Computed values

- C₂Hf₄N₃Zr [Imm2], (001) in-plane biaxial strain of +1.5%: DFT (PBE) calculated energy gap 0.00 eV
- γ-O₈P₂Zn₃ [P2₁/c], +4.5% shear deformation between [001] and [010]: DFT (PBEsol) mean nearest-neighbour (NN) spacing 1.648 angstrom, shortest P–X distance (X in the first shell) 1.542 angstrom, first-shell P bond distance (max.) 1.575 angstrom